Simulation summary

Compound & Case & Method & Remark & Initial-state Zn 1s binding-energy shift (relative to its element's mean in the defect-free film) [eV] & Initial-state Zn 1s binding-energy shift (relative to the same atom without the defect) [eV] \\
\hline
underdense amorphous InGaZnO4 of density 4.75 g/cm³ & Zn atom (bonded to 4 O; 3.70 Å from the defect) at interstitial H (charge -1; as a hydroxyl; nearest metals Ga at 2.5 Å, Zn at 2.5 Å, Ga at 2.9 Å, Zn at 2.9 Å and Zn at 3.2 Å) & r2SCAN & not checked against measurements; a learned potential made the glass; metals trap two of the electrons, and in HSE06 such forms are almost never as stable as charge +1; includes a lasting rearrangement of the glass; without the cell's charged background, about 0.2 eV higher per unit of positive charge; with the core hole its sign may differ & 0.07 & -0.15 \\